Computed values

Task: estimate the rev-vdW-DF2 result for pyrophyllite dehydroxylate (Al2Si4O11).
Answer: theoretical smallest direct gap 4.178 eV

Q: What does hybrid DFT (HSE06) give for Ga5P4Sb (No. 8) (on the lattice of Ga5As4Sb)?
A: The theoretical smallest direct gap is 0.964 eV.

Task: estimate the PBEsol0 result for ZnGa2Se2 (No. 12) (on the lattice of HgGa2Se2).
Answer: theoretical smallest direct gap 2.219 eV

Q: What does hybrid DFT (HSE06) give for CdLaLuSiO6 (No. 146) (on the lattice of MgLaLuSiO6)?
A: The theoretical smallest direct gap is 6.530 eV.